Calculated properties

tetragonal MgGa₂SiAs₄ [I-42m]; PBEsol (remark: doubtful); low-frequency dielectric constant: 14.7
tetragonal BeCdZn₂S₄ [I-42m]; PBEsol; low-frequency dielectric constant: 9.1
tetragonal CuInSiS₄ [I-4], (001) in-plane biaxial strain of -1%; r²SCAN; low-frequency dielectric constant: 9.0
BaGeO3 [R-3], +0.5% biaxial strain in the (11-20) plane; r²SCAN; low-frequency dielectric constant: 14.7
tetragonal Zn₂PBr [P-4m2]; PBEsol; low-frequency dielectric constant: 11.4
trigonal Ag₂ZrF₆ [P-31m]; r²SCAN; low-frequency dielectric constant: 8.5
BaCuO4 [P-1]; PBEsol (remark: doubtful); low-frequency dielectric constant: 13.1
hexagonal CsNaSe [P-6m2]; PBEsol; low-frequency dielectric constant: 10.7
KTlI2 [R3m], +1.5% uniaxial strain along [11-20]; SG4; low-frequency dielectric constant: 10.4
Na2LiWO3F3 [R3]; PBEsol; low-frequency dielectric constant: 7.7
tetragonal ordered In₀.₆Al₀.₄P [I-4m2], +2% biaxial strain parallel to (001), zero out-of-plane strain; r²SCAN; low-frequency dielectric constant: 11.7
LuBiO3 [R-3], at 8 GPa; PBEsol; low-frequency dielectric constant: 23.4
BaSr2In4O9 [R32]; r²SCAN; low-frequency dielectric constant: 18.8
Cu2ZnSiS4 [Pc], +2.4% biaxial strain in the (100) plane; PBEsol; low-frequency dielectric constant: 9.9
monoclinic AuGaSeS [C2]; r²SCAN+D3(BJ); low-frequency dielectric constant: 9.5
monoclinic SrHfV₂O₈ [C2/m], uniaxial [001] strain of -1.5%; PBEsol; low-frequency dielectric constant: 13.0